DFT results

Task: estimate the transition-state theory on optB88-vdW//r2SCAN+rVV10 result for tetrakis(dimethylamido)hafnium adsorbed on a full inhibitor layer of butylphosphonic acid (bound by BuPO3H2 + OH* → PC4H10O3* + H2O; 3.3 per nm²) on a-HfO2 (6.7 OH/nm²) (1.19 nm² supercell, gas pressure 10 Pa) (remark: not checked against measurements; one patch of a glass that a learned potential made; with estimated vibrations).
Answer: log10 of the equilibrium fractional coverage by the intact molecule, ignoring reactions (250 °C) -6.0

Task: estimate the PBE0-D3(BJ)//ωB97X-D3(BJ) result for the gas-phase electron-impact dissociative ionization e + RuO2Br → RuO2⁺ + Br + 2e (remark: not checked against measurements).
Answer: thermochemical threshold energy at 0 K 12.77 eV

Task: estimate the hybrid DFT (HSE06) result for N_i in 2H-AlN (charge +2, spin 1/2, about C1 symmetry, nucleus: Al with 4 N at 1.82 to 1.99 Å, 2.54 Å from the atom with the most spin) (remark: the isotropic part lacks core polarization).
Answer: principal ²⁷Al hyperfine value (smallest in size) 26.0 MHz, principal ²⁷Al hyperfine value (middle in size) 26.5 MHz and principal ²⁷Al hyperfine value (largest in size) 43.5 MHz

Q: What does harmonic transition-state theory on optB88-vdW//rev-vdW-DF2 give for the dissociation of adsorbed SiH2Cl2 into adsorbed SiHCl2 and H on Co/Si-terminated CoSi(100) with 20.5 preadsorbed Co atoms per nm² (simulation cell of 1.17 nm² in the surface plane) (remark: the same calculation in rev-vdW-DF2 missed its lab check on clean surfaces' barriers; an adsorbed state may be short-lived; the saddle is mainly another motion than the bond's breaking; further bonds break past the saddle)?
A: The log10 of the backward rate constant in s⁻¹ (300 °C, per site at unit coverages) is -5.2.